Calculations on Ba3CrO9Ta2 (P-3m1) (+2% uniaxial strain along [0001]) with PBEsol+SOC yield a computed energy band gap of 0.00 eV.

With DFT-PBEsol, we obtain for Co2HfS8Zr2 (C2/m) a computed energy band gap of 0.00 eV.

With DFT (LDA), we obtain for O5Sc2Sr2 (P4/mmm) (-1% uniaxial strain along [100]) a computed energy band gap of 1.97 eV.

With HSE06+D3, we obtain for C18H10Cl2O2Se2 (P-1) (at 4 GPa) a computed energy band gap of 1.63 eV.